First-principles data

Compound & System & Method & Shortest B–H distance between the molecule and the surface (B in the molecule, H in the surface) [Å] \\
\hline
Si(100)-(2×1):H with one H per dimer atom & BCl3 adsorbed, cell footprint 1.18 nm² & r2SCAN+rVV10 & 2.55 \\